First-principles data

ZrRu₂Si₂ (zirconium ruthenium silicide) (I4/mmm, No. 139), (100) surface plane, 4.1 Å film by r2SCAN -> work function 4.76 eV
YTaAl intermetallic (P4/nmm, No. 129), (100) surface plane, 8.1 Å film by HSE12 -> work function 3.48 eV
ScAgSn (P-6m2), (11-20) surface, 4.7 Å film by WC -> work function 4.31 eV
YScAg₄ intermetallic (Cmmm, No. 65), (100) surface plane, 10.2 Å film by r2SCAN -> work function 3.80 eV
Sr2Au2Al (Fdd2), (100) surface, 5.4 Å film by r2SCAN -> work function 2.80 eV
Mo₄AlS₈ (molybdenum aluminum sulfide) (I4̄m2, No. 119), (001) surface plane, 14.5 Å film by r2SCAN+D3(BJ) (remark: doubtful) -> work function 5.23 eV
La₂Cu₃Al intermetallic (P6₃/mmc, No. 194), (101̄0) surface plane, 4.8 Å film by vdW-DF2 -> work function 1.88 eV
BaZn₂InSn intermetallic, (100)-oriented film, about 9 Å thick (on the ordered crystal's own axes), with Ga for the outermost In by vdW-DF-C09 -> work function 3.12 eV